First-principles data

r2SCAN gives a (101) slab of TaMo₈Fe (P4/m) an E_surf of 3.22 J m-2.

r2SCAN gives a (101̄7) slab of BaLa₂Si₂S₂ (R3̄m) an E_surf of 0.57 J m-2.

r2SCAN gives a (101̄7) slab of Co₇Pt₆ (R3̄m) an E_surf of 2.03 J m-2.

r2SCAN gives a (112) slab of Au₂Zn₃ (I4/mmm) an E_surf of 0.82 J m-2.

r2SCAN predicts that a (111̄) slab of La₂LuTh₄N₇ (P1) has an E_surf of 1.25 J m-2.

r2SCAN predicts that a (211) slab of V₃B₂ (P4/mbm) has an E_surf of 3.69 J m-2.

r2SCAN+rVV10 predicts that the (0001) surface of Mg5Pd5Sb (P3m1) has an E_surf of 1.05 J m-2.

r2SCAN+rVV10 predicts that the (100) surface of GeAs4Se8 (F-43m) has an E_surf of 0.25 J m-2.

r2SCAN gives the (10-17) surface of Ba3La4O9 (R3) an E_surf of 0.75 J m-2.

r2SCAN gives a (112̄2) slab of CaAs₂O₆ (P3̄1m) an E_surf of 0.95 J m-2.

r2SCAN gives the (110) surface of Sr3CaB8O16 (P2) an E_surf of 0.78 J m-2.

r2SCAN gives a (101̄2) slab of Ti₄SiC₃ MAX phase an E_surf of 2.48 J m-2.

r2SCAN gives a (112) slab of LiNiPdSb (P4/nmm) (non-spin-polarized) an E_surf of 0.85 J m-2.

r2SCAN+rVV10 predicts that a (100) slab of Tb₂OBr₃ (C2/m) has an E_surf of 0.22 J m-2.

r2SCAN gives the (011) surface of SnMo5O8 (P21/c) an E_surf of 0.82 J m-2.

r2SCAN gives a (213̄1) slab of BaSr₃In₅Ga₃Ge₁₅ (R3) (remark: perhaps lowered by a distortion) an E_surf of 0.72 J m-2.